Calculated properties

## CoNi3Cu4 (space group Fmm2)
PET-OMat-S (machine-learned potential) results
average volume per atom: 11.3 A^3/atom

## aluminum hafnium zirconium carbide (Al₄HfZr₂C₆) (space group R3̄m)
r²SCAN results
average volume per atom: 12.1 A^3/atom

## ordered RbO₂I₀.₇₅Cl₀.₂₅ (space group Imm2)
HSE results
average volume per atom: 22.1 A^3/atom

## Zr3PtN (space group Cmcm)
PET-OMAD-S (machine-learned potential) results
average volume per atom: 16.7 A^3/atom

## CsAu2F7 (space group C2/c)
r2SCAN+D3(BJ)-ATM results
average volume per atom: 18.5 A^3/atom

## aluminum tin sulfide (AlSnS₂) (space group I4/mcm)
DFT-LDA results
average volume per atom: 22.5 A^3/atom

## ZnSrBaSeO₆ (space group F4̄3m)
BLYP+D3(BJ) results
average volume per atom: 12.9 A^3/atom

## intermetallic Mn₂Fe₂NiPd₂ (space group I4mm)
GGA-PBEsol results
average volume per atom: 12.1 A^3/atom

## Ti7NbMo2Ni2 (space group I4mm)
GGA-PBEsol results
average volume per atom: 15.0 A^3/atom

## Cd₃ZnMg₂SeSTe₄ (space group Cm)
r²SCAN results
average volume per atom: 30.4 A^3/atom

## lithium iron phosphide (LiFe₂P₂) (space group Fmmm)
r²SCAN results
average volume per atom: 12.5 A^3/atom

## intermetallic Ta₂Mo (space group C2/m)
PET-OMAD-S (machine-learned potential) results
average volume per atom: 16.8 A^3/atom